When the elementary step SiH(CH3)3* + * → SiH(CH3)2* + CH3* on Ru(0001) is calculated with optB88-vdW//rev-vdW-DF2 (remark: not checked against measurements), the reaction energy (each species adsorbed separately) is -1.54 eV.